r²SCAN+rVV10//rev-vdW-DF2 run on Cu(P(CH3)3)Cp adsorbed on Al/Cu-terminated θ-CuAl2(101) (remark: the same calculation in rev-vdW-DF2 missed its lab check; a bond is so stretched that an adsorbate may be little more than its pieces; some starts fell apart, so it may be short-lived) finished: formation energy (against Cu(P(CH3)3)Cp(g)) = -1.92 eV, energy of formation from Cu(s), CH₄(g), PH₃(g) and H₂(g) = 6.66 eV
r²SCAN+rVV10//rev-vdW-DF2 run on CCOH adsorbed on Ir(100) (remark: the same calculation in rev-vdW-DF2 missed its lab check) finished: formation energy taking CH₄(g), H₂O(g) and H₂(g) as reference states = 2.34 eV